{"compound": "cubic PbS2", "space_group": "Pa-3", "system": "aluminum incorporated on the lead sublattice, 1 of 16 replaced", "method": "HSE06 hybrid DFT", "remark": "doubtful: it includes the strain energy of another functional's geometry", "substitution energy [eV]": 0.16}
{"compound": "BaHfAs2O8", "space_group": "P-3", "system": "Bi substituting for As, 16.7% Bi", "method": "r2SCAN meta-GGA", "remark": "doubtful", "calculated widest gap near the Fermi level [eV]": 2.458}
{"compound": "hexagonal ordered Cs0.5K0.5S", "space_group": "P-62m", "method": "r2SCAN meta-GGA", "electron effective mass [m_e]": 0.55}
{"compound": "monoclinic PdCo2Ta4Se12", "space_group": "C2/m", "system": "two-dimensional (2D) nanosheet, 2-layer", "method": "MS-B86bl", "work function [eV]": 5.11}
{"compound": "Mg3La3AuIn2", "space_group": "P-62m", "method": "BLYP", "remark": "doubtful: it includes the strain energy of another functional's geometry", "formation energy [eV/atom]": -0.52}
{"compound": "Y2ScAlN4", "space_group": "I-4", "system": "neutral Sc-on-Al antisite, 40-atom cell, from the pure elements", "method": "DFT (PBEsol)", "formation energy [eV]": -1.04}
{"compound": "Mg3Zr4", "space_group": "I4/mmm", "system": "(001) surface, 16.9 Å film", "method": "DFT (PBEsol)", "calculated band gap [eV]": 0.00}
{"compound": "cubic Sr2ZrGeO6", "space_group": "Fm-3m", "system": "aluminum incorporated on the germanium sublattice, 1 of 4 replaced", "method": "vdW-DF2", "substitution energy [eV]": -2.86}
{"compound": "Ir4Rh3", "space_group": "I4/mmm", "system": "(101) surface, 8.0 Å film", "method": "r2SCAN meta-GGA", "work function [eV]": 4.81}
{"compound": "tetragonal Cs4Sn3PbBr12", "space_group": "I4/m", "method": "HSE06 hybrid DFT", "volume [Å³/atom]": 40.1}
{"compound": "FePt2Zn", "space_group": "P4/mmm", "system": "(110) surface, 9.8 Å film", "method": "r2SCAN meta-GGA", "magnetic moment [μB/atom]": 0.93}
{"compound": "tetragonal Rh5Pd", "space_group": "P4/mmm", "system": "(1 1 0) slab, film thickness 3.8 Å", "method": "optPBE-vdW", "work function [eV]": 5.37}